Within HISS, missing O atom with N added, near the boundary of amorphous Al2O3 on amorphous InGaZnO4 (0.7 Å into the a-InGaZnO4 from interface 2) (remark: one site in one model; a lower structure may be missing; not checked against measurements) is found to have a passivation reaction energy (negative if exothermic) exchanging atoms with N2 molecules (Fermi level at mid-gap of amorphous InGaZnO4) of 2.74 eV and a passivation reaction energy (negative if exothermic) from NH3, releasing 3/2 H2 (Fermi level at mid-gap of amorphous InGaZnO4) of 3.96 eV.
an O vacancy with added N near the interface of amorphous SiO2 on amorphous InGaZnO4 (model 2) (5.7 Å into the amorphous SiO2 from interface 1) was studied in r²SCAN (remark: one site in one model; not checked against measurements), where its passivation reaction energy (negative if exothermic) exchanging atoms with N2 molecules (Fermi level at mid-gap of amorphous InGaZnO4) equals 0.14 eV and its passivation reaction energy (negative if exothermic) from NH3, releasing 3/2 H2 (Fermi level at mid-gap of amorphous InGaZnO4) equals 1.13 eV.
Within HSE06, missing O atom with N added, near the boundary of amorphous Al2O3 on amorphous InGaZn4O7 (0.2 Å into the a-Al2O3 from interface 1) (remark: one site in one model; a nearby site is lower; a lower state of another sort isn't counted; a lower structure may be missing; includes a wider rearrangement of the stack; not checked against measurements) is found to have a passivation reaction energy (negative if exothermic) exchanging atoms with N2 molecules (Fermi level at mid-gap of amorphous InGaZn4O7) of 2.69 eV and a passivation reaction energy (negative if exothermic) from NH3, releasing 3/2 H2 (Fermi level at mid-gap of amorphous InGaZn4O7) of 3.80 eV.